DFT results

reaction MoH2(EtCp)2* + O* → MoH2(EtCp)* + cyclo[C(CH2CH3)(O)CHCHCHCH]* on Mo(110)
functional: harmonic transition-state theory on RPBE//rev-vdW-DF2
remark: an adsorbate's ring lies on the surface, and has nearly left its metal; the saddle is only one stage's, and another may be higher; the barrier may be too low, as DFT didn't follow the whole path; DFT didn't follow the whole path
lg(kf/s⁻¹) at 200 °C, site-normalised, unit coverages: -9.5
lg(kf/s⁻¹) at 300 °C, site-normalised, unit coverages: -5.7
lg(kf/s⁻¹) at 400 °C, site-normalised, unit coverages: -3.0

CH3CH(CH3)OH* → CH3C(CH3)OH* + H* on Ru(0001) precovered with 1.3 dmbd nm⁻², 1.59 nm² cell, dmbd: 2,3-dimethylbutadiene
functional: harmonic transition-state theory on rev-vdW-DF2
remark: this method missed its lab check on clean surfaces' barriers; may be too fast, as any rise to the separated fragments isn't counted
log10 of the forward rate constant in s⁻¹ at 200 °C: 5.0
log10 of the forward rate constant in s⁻¹ at 300 °C: 6.3
log10 of the forward rate constant in s⁻¹ at 400 °C: 7.2

surface reaction Al(CH3)2Cl* → Al(CH3)Cl* + CH3* on η2 CuAl(001) (Al/Cu termination, b < c < a setting)
functional: harmonic transition-state theory on r2SCAN+rVV10//rev-vdW-DF2
remark: the same calculation in rev-vdW-DF2 missed its lab check on barriers
log10 of the forward rate constant in s⁻¹ at 200 °C: 6.0
log10 of the forward rate constant in s⁻¹ at 300 °C: 7.2
log10 of the forward rate constant in s⁻¹ at 400 °C: 8.0
log10 of the reverse rate constant in s⁻¹ at 300 °C, per site at unit coverages: 7.1
log10 of the reactive sticking coefficient at 300 °C: 0.0

reaction Si2H6* + F* → SiH3SiH2* + HF* on Si-terminated PtSi(011) (axes b < a < c) precovered with 5.1 F per nm², A = 1.58 nm²
functional: harmonic transition-state theory on r2SCAN+rVV10//rev-vdW-DF2
remark: the same calculation in rev-vdW-DF2 missed its lab check on clean surfaces' barriers; it may split as it lands; the surface itself rearranges; only an estimate, as no saddle converged
lg(kf/s⁻¹) at 200 °C, site-normalised, unit coverages: -7.0
lg(kf/s⁻¹) at 300 °C, site-normalised, unit coverages: -3.8
lg(kf/s⁻¹) at 400 °C, site-normalised, unit coverages: -1.5